First-principles data

Crystal, Space group, Case, lab value, Theory, Refractive index n (λ = 589 nm), 589 nm birefringence
ZnSnF6 (zinc hexafluorostannate), R-3, "gap: HSE06, wavelength: 589, thickness: 500", -, "r2SCAN with independent particles and HSE06's gap, at 589 nm", 1.48, 0.002
Nb2I5Br3, P1, "gap: HSE06, wavelength: 589, thickness: 500", -, "r2SCAN+D4 with independent particles and HSE06's gap, at 589 nm", 3.21, 0.977
LiTaNi2Sb2, I-42d, "gap: HSE06, wavelength: 589, thickness: 500", -, "r2SCAN with independent particles and HSE06's gap, at 589 nm", 4.36, 1.424
MgV4O5, I4/mmm, "gap: HSE06, wavelength: 589, thickness: 500", -, "r2SCAN with independent particles and HSE06's gap, at 589 nm", 2.34, 0.042
LiLaB2O5, C222_1, "gap: HSE06, wavelength: 589, thickness: 500", -, "r2SCAN with independent particles and HSE06's gap, at 589 nm", 1.74, 0.040
zinc blende cobalt(II) oxide, -, "gap: HSE06, wavelength: 589, thickness: 500", CoO (Fm-3m): refractive index = 2.3 (at 589 nm), "r2SCAN+U with independent particles and HSE06's gap, at 589 nm", 2.15, 0.024
NaLiBe2As2, P4/nmm, "gap: HSE06, wavelength: 589, thickness: 500", -, "r2SCAN+rVV10 with independent particles and HSE06's gap, at 589 nm", 3.11, 0.161
PbF2, P-62m, "gap: HSE06, wavelength: 589, thickness: 500", "PbF2 (cubic, Fm-3m): refractive index = 1.7649 (single crystal, at 600 nm)", "r2SCAN+rVV10 with independent particles and HSE06's gap, at 589 nm", 1.95, 0.021
ZrSeS2, P21/m, "gap: HSE06, wavelength: 589, thickness: 500", -, "r2SCAN+rVV10 with independent particles and HSE06's gap, at 589 nm", 3.08, 0.291
NaAgHgO2, Cc, "gap: HSE06, wavelength: 589, thickness: 500", -, "r2SCAN+rVV10 with independent particles and HSE06's gap, at 589 nm", 2.64, 0.720
NaMoS2, P-1, "gap: HSE06, wavelength: 589, thickness: 500", -, "r2SCAN with independent particles and HSE06's gap, at 589 nm", 4.29, 2.340